Simulation summary

Ge8Sn4SeSTe10 [Cm] was studied in MACE-MPA-0 (machine-learned potential), where its formation energy equals -0.19 eV/atom.

Within hybrid DFT (HSE06), Mg3Ti5BiO15 [P1] (middle pair) (remark: doubtful: the cell, or its vacuum, may be too small for this result) is found to have an interaction energy of the pair (negative for attraction) of -0.505 eV.

A neutral vacant Ta site (site 1 of 3) in TiTa3Mo4 [P4/mmm] (32-atom cell, from the pure elements) was studied in hybrid DFT (HSE06) (remark: doubtful: it includes the strain energy of another functional's geometry), where its formation energy equals 4.36 eV.

A (010)-cut slab of FeCo5 (about 10 Å thick) was studied in DFT (r2SCAN), where its density of states within about 0.2 eV of the Fermi level equals 0.615 states/eV per atom, its spin polarisation near the Fermi level equals -69.11 % and its largest spin moment on one atom equals 2.937 μB.

Within TM, La3MoO6 [R-3] (remark: not the ground state) is found to have a largest spin moment on one atom of 2.370 μB.

Within DFT (PBEsol), Sn incorporated on the In sublattice in niobium indium carbide MAX phase (1 in 8) is found to have a substitution energy of -0.08 eV.

A sheet of Bi2SSeI2 [Pm] (2 layers) was studied in HSE06+D3, where its computed smallest direct gap equals 2.516 eV and its hole mass (harmonic mean over directions) equals 1.014 m_e.

Ca2HfO4 [Pbam] was studied in DFT (PBEsol), where its formation energy equals -3.31 eV/atom.

Within PET-OMat-S+D3(BJ) (machine-learned potential), ordered In0.625Ga0.375S [Cm] is found to have a shear modulus (Hill average) of 18.23 GPa, a Young's modulus (Hill average) of 45.68 GPa, a highest zone-centre vibration of the computed cell of 329.6 cm⁻¹, an energy of mixing from GaS and InS in the P63/mmc structure of 16.84 meV/atom and a Poisson's ratio (Hill average) of 0.253.

A neutral Pt antisite on the Pd site (14-fold site) in BaPt4Pd8 [C2/m] (26-atom cell, from the pure elements) was studied in DFT (PBEsol), where its formation energy equals 0.15 eV.

Within PET-OMat-S (machine-learned potential), Zn3S2Te [P3m1] is found to have an elastic constant C44 of 21.99 GPa and a Poisson's ratio (Hill average) of 0.293.

Within DFT (PBEsol), a neutral vacant Ge site (next to 1 Ge and 4 Ru) in La2Ru3RhGe4 [P-4m2] (30-atom cell) is found to have a density of states within about 0.4 eV of the Fermi level of 0.593 states/eV per atom.

Within DD-r2SCANH, FeVP2O8F2 [P-1] is found to have a computed widest gap near the Fermi level of 2.608 eV, a computed gap between filled and empty levels of 2.608 eV and a largest spin moment on one atom of 4.332 μB.

A neutral F interstitial in SnHfGe2O7 [C2] (33-atom cell) was studied in hybrid DFT (HSE06), where its largest shift of a host atom equals 0.669 Å.

A neutral As-on-P antisite (site 2 of 2) in In6P2AsSb3 [Pmm2] (24-atom cell, from the pure elements) was studied in DFT (r2SCAN), where its formation energy equals -0.13 eV.

Within SG4, SrPt2O6 [P-31m] is found to have a density of states within about 0.4 eV of the Fermi level of 0.803 states/eV per atom.

As substituting for Te (site 3 of 4) in Mo3VS4Te4 [Pm] (1 in 8) was studied in WC, where its density of states within about 0.4 eV of the Fermi level equals 0.555 states/eV per atom.

Within hybrid DFT (HSE06), NiAgCu4 [P-3m1] is found to have a density of states within about 0.2 eV of the Fermi level of 0.226 states/eV per atom, a spin polarisation near the Fermi level of -0.16 % and a largest spin moment on one atom of 1.096 μB.

MnFeS3 [P21/m] was studied in PBEsol+DMFT, where its largest lasting moment of a d shell in the paramagnet equals 2.372 μB and its largest instantaneous moment of a d shell equals 2.824 μB.

The neutral Au self-interstitial in BaAuAgGe2 [I-4m2] (25-atom cell, from the pure elements) was studied in DFT (r2SCAN), where its formation energy equals 1.73 eV.

the YAl (110) surface [Pm-3m] (12.6 Å film) was studied in MACE-MPA-0 (machine-learned potential), where its surface energy equals 1.15 J/m2.

the MgPd2Cu (110) surface [Fm-3m] (10.7 Å film) was studied in r2SCAN+SOC (remark: doubtful: it includes the strain energy of another functional's geometry), where its surface energy equals 1.42 J/m2.

Within hybrid DFT (HSE06), Ru5CuAl6 [C2/m] is found to have a density of states within about 0.4 eV of the Fermi level of 0.277 states/eV per atom.

N incorporated on the S sublattice (site 2 of 4) in a sheet of TaMo3S4Se4 (1 in 12) was studied in hybrid DFT (HSE06), where its density of states within about 0.4 eV of the Fermi level equals 0.142 states/eV per atom.